DFT results

compound & system & functional & remark & calculated mean energy of the majority-spin W d level in the gap (above the valence band edge) [eV] & calculated bottom of the majority-spin W d level in the gap (above the valence band edge) [eV] & calculated top of the majority-spin W d level in the gap (above the valence band edge) [eV] & filling of the majority-spin W d level in the gap [%] & share on W of the majority-spin W d level in the gap [%] \\
\hline
MgZnO2 (Pmc21) with W on 12.5% of the Mg sites (2.6×10²¹ cm⁻³) & ordered alloy, periodic array of neutral dopants, at the undoped r2SCAN lattice, no spin-orbit coupling & r2SCAN & not checked against measurements; the host is distorted throughout the cell & 2.43 & 2.32 & 2.59 & 100 & 68 \\